Calculated properties

the intermediate in the aqueous cleavage of the Si-H bond of Si-H at a corner of a ten-atom cage cut from silicon and capped with H, as on a (111) face (a cluster model of silicon) by F⁻ with NH4⁺, 3 further explicit waters, etchant at 1 mol/L, its parts already together, associative path; at this point: adduct
functional: ωB97M-V/SMD//B3LYP-D4
Wiberg index of the scissile Si–H bond to the leaving group: 0.89
partial charge on the central Si from IAO population analysis: 0.40 e
IAO charge on the leaving H: -0.15 e
bond order (Wiberg) of the new Si–F linkage: 0.28

first transition state in the aqueous oxidation of the Si-H bond of Si(SiH3)3-H (a cluster model of silicon) by HO2⁻, 2 further explicit waters, etchant at 1 mol/L, multistep oxidation; at this point: Si-O forms
functional: ωB97M-V/SMD//B3LYP-D4
Wiberg index of the scissile Si–H bond to the leaving group: 0.82
partial charge on the central Si from IAO population analysis: 0.12 e
IAO charge on the leaving H: -0.23 e
Wiberg bond index of the forming Si–O bond: 0.18